Simulation summary

pristine RuAl(110), surface Ru atom (bonded to 6 Al and 4 Ru, and to Cl of the adsorbate; 0.1 Å above the adsorbate-free surface's top heavy atom; one of 3 alike) beside reacted GaCl3 (split into ClGa (on Ru) and 2 × Cl (on Al and Ru)), surface coverage 1.00 nm⁻² | r2SCAN ΔSCF on r2SCAN+rVV10 geometries (remark: its lab check passed, but had no case like this; other products may be lower) | core-level Ru 3d5/2 binding-energy shift (relative to the substrate's own line): -0.02 eV | initial-state part of the Ru 3d5/2 shift (relative to the substrate's own line): 0.12 eV | final-state (screening) part of the Ru 3d5/2 shift (relative to the substrate's own line): -0.14 eV